Calculated properties

With BLYP, we obtain for bismuth on the cadmium site (Bi(Cd)) (next to 1 Se and 3 Te) in Cd2SeTe [No. 156] (1 in every 16 substituted) (remark: doubtful: it includes the strain energy of another functional's geometry) a substitution energy of 1.89 eV. With WC, we obtain for Cl substituting for S (site 1 of 2) in Cu2CdGeS3Te [Cm] (1 in 12) (remark: doubtful: it includes the strain energy of another functional's geometry) a substitution energy of 0.32 eV. Calculations on iron on the cobalt site (Fe(Co)) in magnesium cobalt phosphide (MgCo2P2) [No. 139] (1 in every 10 substituted) with PBEsol yield a substitution energy of -0.05 eV. Calculations on phosphorus on the selenium site (P(Se)) in Sr3SeTe2 [No. 12] (1 in every 5 substituted) with WC (remark: doubtful: it includes the strain energy of another functional's geometry) yield a substitution energy of 3.17 eV.